DFT results

formula & space group & theory & E_f [eV/atom] \\
\hline
Li₄CuNI₂ & Immm & PET-MAD-S 1.6 (machine-learned potential) & -0.92 \\